DFT results

According to rev-vdW-DF2, nickel tungsten oxide (NiWO4) in No. 65 (no spin) (remark: doubtful) has a DOS near E_F (about ±0.4 eV) of 0.579 states/eV per atom.
According to r²SCAN, BaAlGe in No. 187 (+2.25% biaxial strain in the (0001) plane, other dimensions held) has a DOS near E_F (about ±0.2 eV) of 0.491 states/eV per atom, an average Fermi velocity of 4.948 10⁵ m/s, a strain energy per atom of 11.10 meV atom⁻¹ and a half-trace of the in-plane stress tensor (compression negative) of 2.736 GPa.
According to LDA, TiBrCl in No. 129 has an atomic volume of 20.5 A^3/atom.
At the PBE+D3(BJ) level, B2Al2N3P in No. 6 shows a theoretical energy gap of 1.29 eV.
At the vdW-DF-cx level, layered LiCoO2 in R-3m (+0.5% uniaxial strain along [0001]) shows a theoretical energy gap of 0.90 eV.
According to mBJ, rhombohedral perovskite potassium metaniobate has a conduction-band effective mass of 0.85 m_e.
According to PBE, CsCl-type nickel monoaluminide (-1% uniaxial strain along [111]) (remark: without LO-TO splitting) has a highest-frequency Γ mode without LO–TO splitting of 305 cm^-1.
At the PBEsol level, ZrTaSi2 in No. 6 shows a Ta-site bond length averaged over the 7 nearest neighbours of 2.670 Å.
At the PET-MAD-S 1.6+D3(BJ) (machine-learned potential) level, WMoS2Se2 in No. 8 (+0.8% uniaxial strain along [010]) shows an atomic volume of 19.4 A^3/atom.
At the HSE06@PBE level, Cs2SnBr3I3 in No. 42 shows a theoretical minimum direct energy gap of 1.074 eV. In experiments on Cs2SnBr3I3 (cubic, Fm-3m), the band gap is 1.43 eV.
According to PBE, In2GaAs3 in Imm2 (-1% biaxial strain in the (001) plane) has a lowest optical phonon frequency at Γ (imaginary shown as negative) of 51.28 cm^-1.
At the PBE level, GeSi2C3 in No. 186 (-0.8% biaxial strain in the (11-20) plane) shows a theoretical minimum direct energy gap of 3.220 eV.
According to optB88-vdW, ZrMoN2 in No. 166 has a DOS near E_F (about ±0.2 eV) of 0.564 states/eV per atom and an average Fermi velocity of 4.539 10⁵ m/s.
At the r²SCAN level, Ti2GaB in P63/mmc (on the lattice of Ti2GaC) shows a DOS near E_F (about ±0.2 eV) of 0.573 states/eV per atom.
At the LAK level, Ca3AsPO8 in No. 160 shows a conduction-band effective mass of 0.50 m_e.
According to HSE06, Sn2CO6 in No. 21 has a theoretical minimum direct energy gap of 3.563 eV.
At the LDA level, TaRu in R-3m shows a DOS near E_F (about ±0.2 eV) of 1.179 states/eV per atom and an average Fermi velocity of 4.323 10⁵ m/s.
At the PET-MAD-S 1.6 (machine-learned potential) level, ScV2N2Cl in No. 187 shows an atomic volume of 12.2 A^3/atom.
At the PBE0@PBE level, Cd3Br4Cl2 in P-1 shows a theoretical energy gap of 4.75 eV.
At the PBEsol level, FeCo4Ni3 in P3m1 (+3.6% shear strain between [11-20] and [1-100]) shows a DOS near E_F (about ±0.2 eV) of 1.126 states/eV per atom, a spin polarization near the Fermi level of -62.39 %, a maximum site-projected spin moment of 2.190 μB, a strain energy per atom of 3.680 meV atom⁻¹ and a shear stress component of 3.041 GPa.
At the GW (G0W0@PBEsol) level, ordered Ge0.75Si0.25 in No. 187 shows a theoretical energy gap of 0.74 eV.
According to r²SCAN, an isolated sheet of ZrTiP2Cl2 has a mean 2D Young's modulus of 59.59 N/m.
According to PBEsol, Bi2MnFeO6 in No. 146 has a DOS near E_F (about ±0.2 eV) of 0.409 states/eV per atom, a spin polarization near the Fermi level of -96.55 % and a maximum site-projected spin moment of 3.470 μB.
According to PET-OMat-S (machine-learned potential), Ru3RhCo2Al6 in No. 8 (-2.4% biaxial strain in the (001) plane) has an atomic volume of 12.5 A^3/atom.
According to PBE+D3(BJ), copper antimony diselenide (CuSbSe2) in No. 11 has an atomic volume of 22.6 A^3/atom.
At the r²SCAN level, TiNbAlC in P-3m1 (-3% uniaxial strain along [0001]) shows a DOS near E_F (about ±0.4 eV) of 0.344 states/eV per atom, a strain energy per atom of 10.48 meV atom⁻¹ and an applied uniaxial stress (σ > 0 for tension) of -7.774 GPa.
According to PBEsol, ordered KCl0.6Br0.4 in No. 71 has an a-axis length of 4.493 Å, a unit-cell edge length b of 6.387 Å, a c-axis lattice parameter of 22.56 Å, a mass density of 2.368 g/cc and a mean nearest-neighbour distance of 3.144 Å.
At the PBE level, W3MoGeSi7 in No. 107 (-1.5% biaxial strain in the (110) plane) shows a (110) out-of-plane strain of 0.787 %.
At the PBEsol level, ordered Si0.5Ge0.5 in No. 187 (remark: doubtful: the gap is so narrow that the bands may be inverted) shows a directional harmonic mean hole mass ⟨1/m_h*⟩⁻¹ of 0.170 m_e.
According to PBE, Li2AuP in P63/mmc (+2.4% biaxial strain in the (0001) plane, other dimensions held) has a DOS near E_F (about ±0.2 eV) of 0.073 states/eV per atom.
At the PBEsol level, ordered Ta0.5Nb0.5N in No. 8 shows an atomic volume of 11.3 A^3/atom.
According to r²SCAN, Cr2Sb3Nb3O14 in No. 166 has a maximum site-projected spin moment of 2.900 μB.